ZrCu<sub>2</sub>Sb<sub>2</sub> [P-3m1] / PET-OMAD-S (machine-learned potential) / volume 20 Å³/atom
Si<sub>2</sub>CGe [R3m] / DFT (PBEsol) / volume 16 Å³/atom